Simulation summary

4H-SiC (P63mc), B on C's site next to Ga on Si's site, 4H polytype, charge -1, spin 1/2, on the hexagonal site of Si and the quasi-cubic site of C, about Cs symmetry, nucleus: C with 4 Si at 1.88 to 1.90 Å, 2.99 Å from the atom with the most spin | PBEsol on HSE06 geometries | ¹³C Fermi contact term a: 10.0 MHz | dipolar ¹³C hyperfine coupling constant T (A∥ = a_iso + 2T): 3.71 MHz | net spin within the atom's Voronoi cell: 0.036 electrons